DFT results

compound; system; functional; result
transition state for HfCl4 + cyclo[OSiH2OSiH2] → Hf(OSiH2OSiH2Cl)Cl3 in the gas phase; "singlet path; second reactant: a molecular model of a siloxane ring of two Si; surface modeled: silica"; ωB97X-D3(BJ); "d(Hf–Cl) of the breaking bond 2.60 Å; Mayer bond order of the breaking Hf–Cl bond 0.48; d(Si–O) of the breaking bond 1.99 Å; Mayer bond order of the breaking Si–O bond 0.49; Hf···O separation in the nascent bond 2.04 Å; MBO of the forming Hf–O bond 0.67"
gas-phase reaction HfCpCl3 + HOSiH2OSiH2OH → Hf(OSiH2OSiH2OH)CpCl2 + HCl; "second reactant: a molecular model of a pair of neighbouring silanols; surface modeled: silica"; ωB97X-D3(BJ); "Hf–Cl interatomic distance for the bond that reacts in the first reactant 2.35 Å; BO_Mayer(Hf–Cl) of the reacting bond in reactant 1 1.10; Hirshfeld charge q_Hf in reactant 1 0.56 e; H-O distance (shorter reacting bond in the second reactant) 0.96 Å; H-O Mayer bond order (shorter reacting bond in the second reactant) 0.94; H-O distance (longer reacting bond in the second reactant) 0.97 Å"
gas-phase reaction HfCpCl3 + SiF(OSiH3)3 → HfCpCl2F + SiCl(OSiH3)3; "second reactant: a molecular model of a fluoride; surface modeled: silica"; ωB97X-D3(BJ); "Hf–Cl interatomic distance for the bond that reacts in the first reactant 2.35 Å; BO_Mayer(Hf–Cl) of the reacting bond in reactant 1 1.10; Hirshfeld charge q_Hf in reactant 1 0.56 e; d(Si–F) of the reacting bond in the second reactant 1.58 Å; BO_Mayer(Si–F) of the reacting bond in reactant 2 1.22; partial atomic charge (Hirshfeld) on the reacting silicon of the second reactant 0.63 e"
the gas-phase reaction HfCp2Cl2 + cyclo[CH2SiH2CH2SiH2] → Hf(CH2SiH2CH2SiH2Cl)Cp2Cl; "second reactant: a molecular model of a carbosilane ring of two Si; surface modeled: a low-k organosilicate"; ωB97X-D3(BJ); "internuclear distance R(Hf-Cl) of the ruptured bond in the reaction product 5.69 Å; MBO(Hf···Cl) for the cleaved bond in the product 0.00; distance between the newly bonded Hf and C atoms in the product 2.26 Å; MBO of the newly formed Hf–C bond in the product 0.97; distance between the newly bonded Si and Cl atoms in the product 2.07 Å; MBO of the newly formed Si–Cl bond in the product 1.08"